Calculated properties

1. TlNO3 in R3m: MACE-MPA-0 (machine-learned potential) (remark: doubtful: it relaxed to a cell whose proportions differ from the given one's by over 8%) bulk modulus 20 GPa [observed: TlNO3 (Pnma): bulk modulus 23.5 GPa]